Simulation summary

Al3N2As in Cmc21, orthorhombic, biaxially strained by +0.75% in the (001) plane; PBEsol; volume 13.6 Å³/atom
VGeO4 in Pmmn, orthorhombic; SOGGA11; net moment 0.17 μB/atom
Zn2Cd2SSe3 in P-421m, tetragonal; PBEsol; volume 24.2 Å³/atom
Ag2GeS3 in Cm, monoclinic; r2SCAN (remark: doubtful: it includes the strain energy of another functional's geometry); energy of formation -0.15 eV/atom; vs experiment: Ag2GeS3 (Cmc21): formation enthalpy -198 kJ/mol (298 K, EMF)